Formula; Space group; Functional; Shear modulus G [GPa]; Young's modulus (Y) [GPa]
NaCl-type MoH; -; r2SCAN meta-GGA; 147; 372
Re2O(PO4)2F; No. 5; r2SCAN meta-GGA; 54; 133